Computed values

* amorphous indium gallium zinc oxide with an atomic ratio of In:Ga:Zn = 5:1:3, Zn atom (bonded to 4 O; 3.96 Å from the defect) at interstitial H (charge -1; as H on metal; nearest metals In at 1.8 Å, In at 1.9 Å, Zn at 2.7 Å, Zn at 3.4 Å and In at 3.4 Å): HSE06 on r²SCAN geometries (remark: such values missed their lab check; a learned potential made the glass; usually not the lowest form at this charge; includes a lasting rearrangement of the glass) quadrupole coupling C_Q of ⁶⁷Zn 19.7 MHz
* amorphous In-Zn oxide (In:Zn = 1:5), Zn atom (neighbours O at 1.95, 2.02 and 2.05 Å; H at 1.62 Å; nearest metal Zn at 3.09 Å; 1.62 Å from the defect) at two interstitial H from a split H2 (charge 0; as one H on metal and a hydroxyl; the metals nearest to either H are Zn at 1.6 Å, Zn at 2.4 Å, Zn at 2.5 Å, In at 2.6 Å and In at 2.7 Å): LAK on r²SCAN geometries (remark: such values missed their lab check; a learned potential made the glass; includes a lasting rearrangement of the glass) quadrupole coupling C_Q of ⁶⁷Zn -23.7 MHz, field-gradient asymmetry η 0.86
* amorphous indium gallium zinc oxide with an atomic ratio of In:Ga:Zn = 2:1:3, Zn atom (bonded to 4 O; 3.13 Å from the defect) at an O vacancy holding one H (charge -1; as H on metal; the missing O was bonded to 2 In and 1 Ga; nearest metals Ga at 2.0 Å, In at 2.4 Å, In at 2.4 Å, Zn at 3.1 Å and Ga at 3.1 Å): r²SCAN (remark: such values missed their lab check; a learned potential made the glass; it may ionize in a larger cell; metals trap two of the electrons, and in HSE06 such forms are almost never as stable as charge +1; includes a lasting rearrangement of the glass) quadrupole coupling C_Q of ⁶⁷Zn 25.8 MHz, field-gradient asymmetry η 0.77
* amorphous oxide of Ga and Zn in the atomic ratio 1:5, Zn atom (neighbours O at 1.92, 2.00 and 2.09 Å; H at 1.67 Å; nearest metal Zn at 2.87 Å; 1.67 Å from the defect) at an O vacancy holding two H (charge +2; as one H on metal and a hydroxyl; the missing O was bonded to 4 Zn; nearest metals Zn at 1.9 Å, Zn at 1.9 Å, Zn at 2.3 Å, Zn at 2.9 Å and Zn at 3.1 Å): HSE06 on r²SCAN geometries (remark: such values missed their lab check; a learned potential made the glass) quadrupole coupling C_Q of ⁶⁷Zn 19.7 MHz, field-gradient asymmetry η 0.26
* amorphous In-Ga-Zn oxide (In:Ga:Zn = 5:1:6), Zn atom (bonded to 4 O at 1.94 to 2.12 Å), defect-free, quenched sample 6: r²SCAN (remark: such values missed their lab check; a learned potential made the glass) quadrupole coupling C_Q of ⁶⁷Zn 19.1 MHz, field-gradient asymmetry η 0.33
* amorphous oxide of In and Zn in the atomic ratio 2:1, Zn atom (bonded to 4 O; 2.03 Å from the defect) at an O vacancy (charge +2; the missing O was bonded to 2 In and 2 Zn; nearest metals Zn at 2.0 Å, In at 2.2 Å, Zn at 2.3 Å, In at 2.4 Å and In at 3.6 Å): LAK on r²SCAN geometries (remark: such values missed their lab check; a learned potential made the glass; includes a lasting rearrangement of the glass) quadrupole coupling C_Q of ⁶⁷Zn 46.5 MHz
* amorphous Ga-Zn oxide (Ga:Zn = 5:1), Zn atom (bonded to 4 O at 1.90 to 2.01 Å), defect-free, quenched sample 3: r²SCAN (remark: such values missed their lab check; a learned potential made the glass) quadrupole coupling C_Q of ⁶⁷Zn 23.9 MHz, field-gradient asymmetry η 0.88
* amorphous In-Zn oxide (In:Zn = 1:2), Zn atom (bonded to 3 O; 3.89 Å from the defect) at an O vacancy (charge 0; the missing O was bonded to 2 In and 1 Zn; nearest metals Zn at 1.6 Å, In at 1.7 Å, In at 1.8 Å, In at 3.3 Å and Zn at 3.6 Å): r²SCAN (remark: such values missed their lab check; a learned potential made the glass) quadrupole coupling C_Q of ⁶⁷Zn 51.2 MHz, field-gradient asymmetry η 0.04